| Compound | Symmetry | Method | Remark | Energy of mixing from VZn8 and VPt8 in the I4/mmm structure [meV/atom] |
|---|---|---|---|---|
| VZn5Pt3 | Imm2 | hybrid DFT (HSE06) | doubtful: the cell and its end members may not have kept one structure | -414.6 |